Simulation summary

At the RPBE ΔSCF on r²SCAN+rVV10 geometries level, an N atom (in C8H24N4Ta; bonded to 2 C and Ta; one of 3 alike) of reacted Ta(NMe2)5 (split into C8H24N4Ta (on Mo and O) and C2H6N (on Mo)) on Mo(110) slab with a p(2×1) array of O adatoms in threefold-coordinated hollows (½ monolayer) (coverage 0.89 per nm²) (remark: its lab check passed, but had no case like this; other products may be lower; the hole is probably overscreened in this small cell) shows a core-level N 1s binding energy (from the Fermi level, calibrated to one measured line) of 398.45 eV. At the HSE06 level, the (N_O + Vac_O) complex in monoclinic gallium oxide (charge 0, spin 1/2, on the O site with 3 Ga at a mean 1.91 Å and the O site with 4 Ga at a mean 2.01 Å, about Cs symmetry, nucleus: O with 4 Ga at 1.88 to 2.07 Å, 1.88 Å from the atom with the most spin) (remark: this charge is never the stable one) shows an isotropic ¹⁷O hyperfine coupling a of -39.0 MHz, an axial ¹⁷O hyperfine coupling b (A∥ = a + 2b) of -7.08 MHz, a quadrupole coupling eQVzz/h of ¹⁷O of -2.41 MHz, a field-gradient asymmetry η of 0.06, a net spin on the atom (in its Voronoi cell) of 0.043 electrons and a net s spin on the atom (in its PAW sphere) of 0.005 electrons. At the ωB97M-V/C-PCM//B3LYP-D4 with no outer waters and a literature proton hydration energy level, the aqueous equilibrium [VOCl(OH)(H2O)3]⁺ + Cl⁻ + H⁺ ⇌ [VOCl2(H2O)3]⁺ + H2O (remark: not checked against measurements, and ωB97M-V/SMD's mean absolute error on binding constants is 8.1 log units) shows a log10 of the equilibrium constant at 25 °C of -8.6. According to r2SCAN, an H atom (of a hydroxyl; nearest O at 1.005 and 1.70 Å; its O has Ga at 1.94 Å (which has 4 O), Zn at 2.00 Å (4 O), In at 2.34 Å (5 O)) at an O vacancy holding two H (charge +2; as one H on metal and a hydroxyl; the missing O was bonded to 2 In and 1 Zn; nearest metals In at 2.1 Å, In at 2.1 Å, Zn at 2.6 Å, Zn at 3.6 Å and Zn at 3.6 Å) in low-density a-InGaZnO4 model with ρ = 5.53 g·cm⁻³ (remark: such values missed their lab check, which had only other elements; a learned potential made the glass) has a quadrupole coupling C_Q of ²H of 0.182 MHz and a field-gradient asymmetry η of 0.02. At the HSE06-D3(BJ)//r²SCAN+rVV10 level, the etch reaction LaF3(s) + 2 CH3COOH(g) → LaF(CH3COO)2(g) + 2 HF(g) of bulk LaF3 (P-3c1) (remark: only r2SCAN+rVV10 has a lab check's verdict) shows an overall reaction energy per atom removed of 4.03 eV. At the r2SCAN level, HfO2 in the polar orthorhombic Pca2_1 structure with La replacing 3.12% and Sc replacing 3.12% of the cations, charge-balanced by vacancies on 1.56% of the O sites (stress-free, one quasi-random Hf30LaScO63 cell, lowest unconstrained path found for polarization reversal in 32 formula units) (remark: not checked against measurements) shows a switching barrier of 54.5 meV per formula unit. According to detailed balance with unit sticking on r²SCAN+rVV10//rev-vdW-DF2, CH2CCHCCH adsorbed on Si-terminated PtSi(011) (axes b < a < c) (remark: the same calculation in rev-vdW-DF2 missed its lab check on binding energies) has a log10 of the desorption rate constant in s⁻¹ (200 °C) of -20.6, a log10 of the desorption rate constant in s⁻¹ (300 °C) of -13.8 and a log10 of the desorption rate constant in s⁻¹ (400 °C) of -9.0. At the B2GP-PLYP-D3(BJ)//ωB97X-D3(BJ) level, the gas-phase dissociative electron attachment e⁻ + B(CH2Ph)Cl2 → BCl2⁻ + CH2Ph (remark: not checked against measurements; spin-contaminated) shows a thermochemical threshold energy at 0 K of 2.83 eV.